Computed values

Q: What does transition-state theory on r2SCAN-D4//PBE0-D3(BJ) give for the gas-phase reaction In(NEtMe)3 + H2O → In(NEtMe)2(OH) + HNEtMe (remark: not checked against measurements; the saddle lies below the separated products; the reactants first form a complex; the barrier from the reactants' complex may be much higher; at the collision or kT/h limit)?
A: The log10(k′/s⁻¹), with k′ the pseudo-first-order rate constant at 100 Pa co-reactant and 200 °C is 7.0 and the log10(k′/s⁻¹), with k′ the pseudo-first-order rate constant at 100 Pa co-reactant and 300 °C is 6.9.

Task: estimate the transition-state theory on PBE0-D3(BJ) result for the gas-phase reaction TiCp(NMe2)3 + H2 → TiH(NMe2)3 + CpH (remark: not checked against measurements).
Answer: log10(k′/s⁻¹), with k′ the pseudo-first-order rate constant at 100 Pa co-reactant and 200 °C -15.4, log10(k′/s⁻¹), with k′ the pseudo-first-order rate constant at 100 Pa co-reactant and 300 °C -12.0 and log10(k′/s⁻¹), with k′ the pseudo-first-order rate constant at 100 Pa co-reactant and 400 °C -9.6

Q: What does transition-state theory on ωB97M(2)//PBE0-D3(BJ) give for the gas-phase reaction Rh(hfac)(cod) + H2 → RhH(cod) + Hhfac (cod: 1,5-cyclooctadiene, hfac: hexafluoroacetylacetonato) (remark: not checked against measurements; the saddle lies below the separated products; oxidative addition wasn't searched)?
A: The log10(k′/s⁻¹), with k′ the pseudo-first-order rate constant at 100 Pa co-reactant and 200 °C is -12.7, the log10(k′/s⁻¹), with k′ the pseudo-first-order rate constant at 100 Pa co-reactant and 300 °C is -8.5 and the log10(k′/s⁻¹), with k′ the pseudo-first-order rate constant at 100 Pa co-reactant and 400 °C is -5.6.

Task: estimate the transition-state theory on r2SCAN-D4//PBE0-D3(BJ) result for the gas-phase reaction Rh(MeCp)(C2H4)2 + NH3 → Rh(NH2)(C2H4)2 + MeCpH (remark: not checked against measurements; the saddle lies below the separated products; the barrier from the reactants' complex may be much higher).
Answer: log10(k′/s⁻¹), with k′ the pseudo-first-order rate constant at 100 Pa co-reactant and 200 °C -13.7, log10(k′/s⁻¹), with k′ the pseudo-first-order rate constant at 100 Pa co-reactant and 300 °C -11.0 and log10(k′/s⁻¹), with k′ the pseudo-first-order rate constant at 100 Pa co-reactant and 400 °C -9.0

Task: estimate the transition-state theory on ωB97M-V//PBE0-D3(BJ) result for the gas-phase reaction V(OMe)4 + H2O → V(OH)(OMe)3 + MeOH (remark: not checked against measurements; the barrier from the reactants' complex may be much higher).
Answer: log10(k′/s⁻¹), with k′ the pseudo-first-order rate constant at 100 Pa co-reactant and 200 °C -0.4, log10(k′/s⁻¹), with k′ the pseudo-first-order rate constant at 100 Pa co-reactant and 300 °C 0.1 and log10(k′/s⁻¹), with k′ the pseudo-first-order rate constant at 100 Pa co-reactant and 400 °C 0.5

Task: estimate the transition-state theory on PBE0-D3(BJ) result for the gas-phase reaction Rh(iPr-amd)(C2H4)2 + H2 → RhH(C2H4)2 + HiPr-amd (iPr-amd: N,N'-diisopropylacetamidinato) (remark: not checked against measurements; the saddle lies below the separated products; oxidative addition wasn't searched).
Answer: log10(k′/s⁻¹), with k′ the pseudo-first-order rate constant at 100 Pa co-reactant and 200 °C -3.1, log10(k′/s⁻¹), with k′ the pseudo-first-order rate constant at 100 Pa co-reactant and 300 °C -2.0 and log10(k′/s⁻¹), with k′ the pseudo-first-order rate constant at 100 Pa co-reactant and 400 °C -1.2

Q: What does transition-state theory on CCSD(T)//PBE0-D3(BJ) give for the gas-phase reaction PCl3 + HF → PFCl2 + HCl (remark: not checked against measurements; the barrier from the reactants' complex may be much higher)?
A: The log10(k′/s⁻¹), with k′ the pseudo-first-order rate constant at 100 Pa co-reactant and 200 °C is -13.7, the log10(k′/s⁻¹), with k′ the pseudo-first-order rate constant at 100 Pa co-reactant and 300 °C is -10.7 and the log10(k′/s⁻¹), with k′ the pseudo-first-order rate constant at 100 Pa co-reactant and 400 °C is -8.6.

Task: estimate the transition-state theory on ωB97M-V//PBE0-D3(BJ) result for the gas-phase reaction B(OEt)3 + HF → BF(OEt)2 + EtOH (remark: not checked against measurements; the barrier from the reactants' complex may be much higher).
Answer: log10(k′/s⁻¹), with k′ the pseudo-first-order rate constant at 100 Pa co-reactant and 200 °C -4.6, log10(k′/s⁻¹), with k′ the pseudo-first-order rate constant at 100 Pa co-reactant and 300 °C -3.4 and log10(k′/s⁻¹), with k′ the pseudo-first-order rate constant at 100 Pa co-reactant and 400 °C -2.4

Q: What does transition-state theory on ωB97M-V//PBE0-D3(BJ) give for the gas-phase reaction Ge(OMe)4 + NH3 → Ge(NH2)(OMe)3 + MeOH (remark: not checked against measurements; the barrier from the reactants' complex may be much higher)?
A: The log10(k′/s⁻¹), with k′ the pseudo-first-order rate constant at 100 Pa co-reactant and 200 °C is -5.9, the log10(k′/s⁻¹), with k′ the pseudo-first-order rate constant at 100 Pa co-reactant and 300 °C is -4.4 and the log10(k′/s⁻¹), with k′ the pseudo-first-order rate constant at 100 Pa co-reactant and 400 °C is -3.4.

Q: What does transition-state theory on ωB97M-V//PBE0-D3(BJ) give for the gas-phase reaction SiMe(NMe2)3 + NH3 → Si(NH2)(NMe2)3 + CH4 (remark: not checked against measurements; the barrier from the reactants' complex may be much higher)?
A: The log10(k′/s⁻¹), with k′ the pseudo-first-order rate constant at 100 Pa co-reactant and 200 °C is -23.6, the log10(k′/s⁻¹), with k′ the pseudo-first-order rate constant at 100 Pa co-reactant and 300 °C is -19.1 and the log10(k′/s⁻¹), with k′ the pseudo-first-order rate constant at 100 Pa co-reactant and 400 °C is -15.9.

Task: estimate the transition-state theory on PBE0-D3(BJ) result for the gas-phase reaction SiMe4 + H2O → SiMe3(OH) + CH4 (remark: not checked against measurements; the barrier from the reactants' complex may be much higher).
Answer: log10(k′/s⁻¹), with k′ the pseudo-first-order rate constant at 100 Pa co-reactant and 200 °C -18.2, log10(k′/s⁻¹), with k′ the pseudo-first-order rate constant at 100 Pa co-reactant and 300 °C -14.5 and log10(k′/s⁻¹), with k′ the pseudo-first-order rate constant at 100 Pa co-reactant and 400 °C -11.9

Task: estimate the transition-state theory on ωB97M(2)//PBE0-D3(BJ) result for the gas-phase reaction Ir(MeCp)(CO)2 + NH3 → Ir(NH2)(CO)2 + MeCpH (remark: not checked against measurements; the saddle lies below the separated products; the barrier from the reactants' complex may be much higher).
Answer: log10(k′/s⁻¹), with k′ the pseudo-first-order rate constant at 100 Pa co-reactant and 200 °C -12.3, log10(k′/s⁻¹), with k′ the pseudo-first-order rate constant at 100 Pa co-reactant and 300 °C -9.9 and log10(k′/s⁻¹), with k′ the pseudo-first-order rate constant at 100 Pa co-reactant and 400 °C -8.1

Q: What does transition-state theory on r2SCAN-D4//PBE0-D3(BJ) give for the gas-phase reaction Ir(MeCp)(chd) + HF → IrF(chd) + MeCpH (chd: 1,3-cyclohexadiene) (remark: not checked against measurements; the saddle lies below the separated products; the barrier from the reactants' complex may be much higher)?
A: The log10(k′/s⁻¹), with k′ the pseudo-first-order rate constant at 100 Pa co-reactant and 200 °C is -8.1, the log10(k′/s⁻¹), with k′ the pseudo-first-order rate constant at 100 Pa co-reactant and 300 °C is -6.2 and the log10(k′/s⁻¹), with k′ the pseudo-first-order rate constant at 100 Pa co-reactant and 400 °C is -4.9.

Q: What does transition-state theory on ωB97M(2)//PBE0-D3(BJ) give for the gas-phase reaction W(NtBu)2(NMe2)2 + SiH4 → W(NtBu)2H(NMe2) + SiH3(NMe2) (remark: not checked against measurements; a lower saddle may have been missed)?
A: The log10(k′/s⁻¹), with k′ the pseudo-first-order rate constant at 100 Pa co-reactant and 200 °C is -4.4, the log10(k′/s⁻¹), with k′ the pseudo-first-order rate constant at 100 Pa co-reactant and 300 °C is -3.4 and the log10(k′/s⁻¹), with k′ the pseudo-first-order rate constant at 100 Pa co-reactant and 400 °C is -2.7.

Task: estimate the transition-state theory on ωB97M(2)//PBE0-D3(BJ) result for the gas-phase reaction Rh(EtCp)(C2H4)2 + NH3 → Rh(NH2)(C2H4)2 + EtCpH (remark: not checked against measurements; the saddle lies below the separated products; the barrier from the reactants' complex may be much higher).
Answer: log10(k′/s⁻¹), with k′ the pseudo-first-order rate constant at 100 Pa co-reactant and 200 °C -17.8, log10(k′/s⁻¹), with k′ the pseudo-first-order rate constant at 100 Pa co-reactant and 300 °C -14.3 and log10(k′/s⁻¹), with k′ the pseudo-first-order rate constant at 100 Pa co-reactant and 400 °C -11.9

Q: What does transition-state theory on ωB97M(2)//ωB97M-V give for the gas-phase reaction Fe(acac)3 + HF → FeF(acac)2 + Hacac (acac: acetylacetonato) (remark: not checked against measurements; a ground state's spin is unsure; the barrier from the reactants' complex may be much higher)?
A: The log10(k′/s⁻¹), with k′ the pseudo-first-order rate constant at 100 Pa co-reactant and 200 °C is -3.0, the log10(k′/s⁻¹), with k′ the pseudo-first-order rate constant at 100 Pa co-reactant and 300 °C is -2.3 and the log10(k′/s⁻¹), with k′ the pseudo-first-order rate constant at 100 Pa co-reactant and 400 °C is -1.7.